Simulation summary

| compound | theory | remark | result |
|---|---|---|---|
| gas-phase reaction [ZnH(NMe2)]2 → 2 ZnH(NMe2) | ωB97M-V//PBE0-D3(BJ) | not checked against measurements | enthalpy of dissociation at 298 K 135.1 kJ mol⁻¹; reaction free energy at 298 K and 1 bar 82 kJ mol⁻¹; reaction free energy at 500 K and 1 bar 45 kJ mol⁻¹; reaction free energy at 700 K and 1 bar 10 kJ mol⁻¹ |
| gas-phase reaction [ZnMe(SMe)]2 → 2 ZnMe(SMe) | CCSD(T)//PBE0-D3(BJ) | not checked against measurements | enthalpy of dissociation at 298 K 105.5 kJ mol⁻¹ |
| gas-phase reaction [AlCl2(SMe)]2 → 2 AlCl2(SMe) | CCSD(T)//PBE0-D3(BJ) | not checked against measurements | enthalpy of dissociation at 298 K 200.6 kJ mol⁻¹ |
| gas-phase reaction [AlMe2Cl]2 → 2 AlMe2Cl | CCSD(T)//PBE0-D3(BJ) | - | enthalpy of dissociation at 298 K 127.2 kJ mol⁻¹ |
| the gas-phase reaction Mo2F10 → 2 MoF5 | PBE0-D3(BJ) | not checked against measurements; a ground state's spin is unsure | ΔH$_{diss}$(298 K) 100.1 kJ mol⁻¹; ΔrS at 298 K, 1 bar 208 J/(mol K) |
| gas-phase reaction [HfMe4]2 → 2 HfMe4 | PBE0-D3(BJ) | not checked against measurements | enthalpy of dissociation at 298 K 33.5 kJ mol⁻¹; molar reaction entropy Δ_rS_m at 298 K and 1 bar 204 J/(mol K) |
| the gas-phase reaction [La(NHtBu)3]2 → 2 La(NHtBu)3 | r2SCAN-D4//PBE0-D3(BJ) | not checked against measurements | enthalpy of dissociation at 298 K 199.0 kJ mol⁻¹ |
| the gas-phase reaction [BCl2(SMe)]2 → 2 BCl2(SMe) | CCSD(T)//PBE0-D3(BJ) | not checked against measurements | enthalpy of dissociation at 298 K 35.6 kJ mol⁻¹ |
| gas-phase reaction [BiCl3]2 → 2 BiCl3 | CCSD(T)//PBE0-D3(BJ) | not checked against measurements | enthalpy of dissociation at 298 K 47.1 kJ mol⁻¹ |
| gas-phase reaction Mo2O4Br4 → 2 MoO2Br2 | optB88-vdW//PBE0-D3(BJ) | not checked against measurements | ΔH$_{diss}$(298 K) 22.8 kJ mol⁻¹ |
| gas-phase reaction [SbI3]2 → 2 SbI3 | ωB97M-V//PBE0-D3(BJ) | not checked against measurements; the dimer is a loose pair | enthalpy of dissociation at 298 K 31.2 kJ mol⁻¹; reaction free energy at 298 K and 1 bar -20 kJ mol⁻¹; reaction free energy at 500 K and 1 bar -60 kJ mol⁻¹; reaction free energy at 700 K and 1 bar -100 kJ mol⁻¹ |
| gas-phase reaction [Mg(iBu)2]2 → 2 Mg(iBu)2 | PBE0-D3(BJ) | not checked against measurements | enthalpy of dissociation at 298 K 113.1 kJ mol⁻¹; molar reaction entropy Δ_rS_m at 298 K and 1 bar 197 J/(mol K) |
| gas-phase reaction [PbMe2]2 → 2 PbMe2 | ωB97M-V//PBE0-D3(BJ) | not checked against measurements | enthalpy of dissociation at 298 K 48.2 kJ mol⁻¹; reaction free energy at 298 K and 1 bar 0.0 kJ mol⁻¹; reaction free energy at 500 K and 1 bar -35 kJ mol⁻¹; reaction free energy at 700 K and 1 bar -69 kJ mol⁻¹ |
| the gas-phase reaction [AlMe2(OEt)]2 → 2 AlMe2(OEt) | PBE0-D3(BJ) | not checked against measurements | enthalpy of dissociation at 298 K 247.9 kJ mol⁻¹; molar reaction entropy Δ_rS_m at 298 K and 1 bar 231 J/(mol K) |
| the gas-phase reaction [ZrEt4]2 → 2 ZrEt4 | r2SCAN-D4//PBE0-D3(BJ) | not checked against measurements | enthalpy of dissociation at 298 K 50.4 kJ mol⁻¹ |
| gas-phase reaction [GaH]2 → 2 GaH | r2SCAN-D4//PBE0-D3(BJ) | not checked against measurements | enthalpy of dissociation at 298 K 137.0 kJ mol⁻¹ |